CH2CHCHC on Ir(211) / RPBE//rev-vdW-DF2 (remark: the same calculation in rev-vdW-DF2 missed its lab check) / formation energy (against CH4(g) and H2(g)): 4.12 eV
the reaction 5 PtSi(s) + Pt(PF3)4(g) → 2 Pt2Si(s) + 2 PtP2(s) + 3 SiF4(g) / rev-vdW-DF2 (remark: this method missed its lab check, putting depositions too far uphill) / electronic reaction energy: -10.28 eV / reaction free energy with each gas at 1 bar (200 °C): -11.28 eV / reaction free energy with each gas at 1 bar (300 °C): -11.47 eV / reaction free energy with each gas at 1 bar (400 °C): -11.65 eV
zinc blende Si0.5Ge0.5, Si monovacancy next to B at the Ge position, an ordered alloy, charge +1, atom: Si with 1 B at 2.03 Å and 3 Ge at 2.43 to 2.44 Å, 2.0 Å from the defect / r²SCAN / Bader charge of Si (ground state): 0.76 e / change in the Bader charge of Si (from the perfect crystal): 0.41 e
gaseous Ti(NEtMe), name: (ethylmethylamido)titanium / B2GP-PLYP-D3(BJ)//ωB97X-D3(BJ) (remark: the doublet is spin-contaminated, so the true gap may differ much; a ground state's spin is unsure) / electronic energy of the doublet relative to the quartet: 0.32 eV
elemental silicon-I, substitutional Au, charge +1, spin 1, about Cs symmetry, nucleus: Si with 4 Si at 2.35 to 2.36 Å, 5.91 Å from the atom with the most spin, mean of 3 alike / PBEsol on HSE06 geometries (remark: the ground state is unsure; the isotropic part lacks core polarization) / isotropic ²⁹Si hyperfine coupling a: -8.02 MHz / axial ²⁹Si hyperfine coupling b (A∥ = a + 2b): -2.15 MHz
4H-carborundum (P63mc, no. 186), silicon divacancy, on the quasi-cubic site of Si and the quasi-cubic site of Si, net spin 2 μB at charge 0 and 3 μB at charge -1 / r²SCAN (remark: the same atoms are lower as another defect; the spin is unsure; may be a broken-symmetry spin state; from an extrapolated curve; such barriers missed their lab check, and real ones can be far lower) / classical capture barrier from the configuration-coordinate curves (hole capture at charge -1): 0.66 eV
the reaction AlH2(CH3O)* → AlH2* + CH3O* on Al-terminated Al3Ta(110) / rev-vdW-DF2 (remark: this method puts whole depositions too far uphill) / reaction energy (each species adsorbed separately): 0.66 eV
CHF2CFOCH2CF3⁺ + F + 2e⁻ channel in electron ionization of gaseous CF3CH2OCF2CHF2, parent molecule: 1,1,2,2-tetrafluoroethyl 2,2,2-trifluoroethyl ether / r2SCAN-D4//ωB97X-D3(BJ) / thermochemical threshold energy at 0 K: 12.72 eV